At the DFT-HSE06 level, Al on Si's site next to B on C's site in 4H-SiC (P63mc) (4H polytype, charge +1, spin 1/2, on the hexagonal site of Si and the quasi-cubic site of C, about Cs symmetry, nucleus: C with 3 Si at 1.86 to 1.89 Å and 1 Al at 1.93 Å, 3.38 Å from the atom with the most spin, mean of 2 alike) (remark: this charge is never the stable one; probably depends on the cell's size) shows a smallest-magnitude principal value of the ¹³C hyperfine tensor of -0.83 MHz, a principal ¹³C hyperfine coupling constant of intermediate magnitude of -1.10 MHz, a largest-magnitude principal value of the ¹³C hyperfine tensor of 9.07 MHz and a core spin-polarisation contribution to the ¹³C Fermi contact term of -3.84 MHz.

At the DFT-HSE06 level, Co on a lattice site in diamond (carbon) (charge -2, spin 3/2, about Td symmetry, nucleus: C with 4 C at 1.54 to 1.56 Å, 2.95 Å from the atom with the most spin, mean of 12 alike) shows a smallest-magnitude principal value of the ¹³C hyperfine tensor of 1.53 MHz, a principal ¹³C hyperfine coupling constant of intermediate magnitude of 1.90 MHz, a largest-magnitude principal value of the ¹³C hyperfine tensor of 3.35 MHz and a core spin-polarisation contribution to the ¹³C Fermi contact term of -0.35 MHz.